HSE (32% exact exchange) gives Al40Ga6In2N48 containing selenium as an impurity a formation energy relative to the unstrained binary compounds of 30 meV per cation.
HSE (32% exact exchange) gives the Ge dopant in Al32Ga16N48 under an applied strain of −1% a formation energy relative to the unstrained binary compounds of 25 meV per cation.
HSE (32% exact exchange) gives the C dopant in Al46In2N48 under an applied strain of +2% a formation energy relative to the unstrained binary compounds of 35 meV per cation.
HSE (32% exact exchange) gives Al30Ga18N48 containing carbon as an impurity a formation energy relative to the unstrained binary compounds of 10 meV per cation.